Calculated properties

gas-phase dissociative electron attachment e⁻ + (SiMeCl2)2 → CH3SiCl2SiCl2⁻ + CH3, parent molecule: 1,1,2,2-tetrachloro-1,2-dimethyldisilane / PBE0-D3(BJ)//ωB97X-D3(BJ) (remark: not checked against measurements) / 0 K thermochemical threshold energy 0.96 eV
Li/h-BN free-standing monolayer with a pentagon-heptagon grain boundary, tilt angle 21.8°, homoelemental N-N bonds (one Li atom) / HSE06+rVV10 on r2SCAN+rVV10 geometries (remark: not checked against measurements; from below, a trap on the path costs more to leave) / through-sheet diffusion barrier from above, starting at the landing site 1.78 eV / out-of-plane diffusion barrier across the sheet from the bottom side, from the landing site 1.82 eV